At the r2SCAN level, a dilute Re dopant in orthorhombic V2B3 (Cmcm) shows a dilute heat of solution of Re of -0.45 eV, an enthalpy of solution of Re at saturation of 0.13 eV and a change in supercell volume due to one Re atom of 1.8 Å³.